{"formula": "beta-Si₃N₄", "case": "Ge_N center, q = +1, N site (3 × Si, 1.73 Å)", "xc": "r²SCAN", "Bader charge of one N atom 3.2 Å from the defect center [e]": -2.33, "3-atom average of the Si net atomic charge (Bader) at 3.7 Å from the defect center [e]": 3.10}